At the rev-vdW-DF2 level, the band of the bend of NH bonded to N and Ru (the lower in wavenumber of 2 such; one mode per cell) at the reacting site after the step O-Ru(EtCp)* + N2H4 → O-Ru(NHNH2)* + EtCpH (earlier: Ru(EtCp)(dmpd) binds at O-H and loses dmpd as Hdmpd; dmpd = 2,4-dimethylpentadienyl) on SiO2(101) (α-cristobalite, 4.9 single silanols/nm²) (1.6 nm² cell) (remark: not checked against measurements; the product may have lower forms) shows an IIR per cell (E ⊥ surface) of 2.9 km/mol.

At the rev-vdW-DF2 level, the band of the symmetric N-H stretch of weakly hydrogen-bonded NH2 bonded to Si (2 modes per cell) at the reacting site after the step Ru(dmbd)(CO)3 → Ru(dmbd)(CO)2* + CO (dmbd = 2,3-dimethylbutadiene) on NH2/NH-terminated β-Si3N4(0001) (6.0 NH2 nm⁻², 6.0 NH nm⁻²) (1.5 nm² cell) (remark: not checked against measurements; the product may have lower forms) shows an IIR per cell (E ⊥ surface) of 15 km/mol.

At the DFT-PBEsol level, the band of the rock of CH3 bonded to N (mixed with the antisymmetric deformation of CH3 bonded to N; the highest in wavenumber of 3 such; one mode per cell) at the reacting site after the step Si-H* + Mo(NtBu)2(NMe2)2 → Si-Mo(NtBu)2(NMe2)* + HNMe2 on hydrogen-terminated silicon (100)-(2×1) with one hydrogen atom at each end of every dimer (1.2 nm² cell) (remark: not checked against measurements; the product may have lower forms; rough, from few k-points) shows a sum of the two in-plane components of the infrared intensity per cell of 21 km/mol.

At the DFT-PBEsol level, the band of the O-H stretch of weakly hydrogen-bonded OH bonded to three La (one mode per cell) at the reacting site after the step O-H* + O-HfCl3* → (O)2HfCl2* + HCl (earlier: HfCl4 binds at O-H and loses Cl as HCl) on hydroxylated hexagonal La2O3(0001), with 10.0 OH per nm² (1.2 nm² cell) (remark: not checked against measurements; one of several forms of this termination; the product may have lower forms; rough, from few k-points) shows a sum of the two in-plane components of the infrared intensity per cell of 100 km/mol.

At the r2SCAN+rVV10 level, the band of the bend of OH bonded to Ga (the higher in wavenumber of 2 such; one mode per cell) at the reacting site before the step O-H* + SiMe3(NMe2) → O-SiMe3* + HNMe2 on amorphous InGaZnO4 surface with 6.9 OH groups per nm² (1.2 nm² cell) (remark: not checked against measurements; one small patch, and a learned potential made the glass) shows an IIR per cell (E ⊥ surface) of 19 km/mol.

According to r2SCAN+rVV10, the band of the Si-Cl stretch of Cl bonded to Mo and Si (mixed with the Mo-Si stretch of Si bonded to three Cl and Mo; one mode per cell) at the reacting site after the step SiCl4 → SiCl3* + Cl* on bare Mo(110) (1.1 nm² cell) (remark: not checked against measurements; the product may have lower forms) has an IIR per cell (E ⊥ surface) of 1.2 km/mol.

At the DFT-PBEsol level, the band of the antisymmetric Hf-O stretch of O bonded to three Hf (mixed with the skeletal bend at Hf bonded to two Cl and four O; Hf-O stretch of O bonded to two Hf; one mode per cell) at the reacting site after the step O-H* + O-HfCl3* → (O)2HfCl2* + HCl (earlier: HfCl4 binds at O-H and loses Cl as HCl) on amorphous HfO2 surface with 6.7 OH groups per nm² (1.2 nm² cell) (remark: not checked against measurements; one small patch, and a learned potential made the glass; the product may have lower forms) shows an IIR per cell (E ⊥ surface) of 0.3 km/mol.

According to r2SCAN+rVV10, the band of the antisymmetric Si-C stretch of CH3 bonded to Si (mixed with the rock of CH3 bonded to Si; 2 modes per cell) at the reacting site after the step Ge-H* + SiMe3(NMe2) → Ge-SiMe3* + HNMe2 on H-terminated Ge(111) (one H per surface Ge atom) (1.2 nm² cell) (remark: not checked against measurements; the product may have lower forms) has an IIR per cell (E ⊥ surface) of 0.0 km/mol.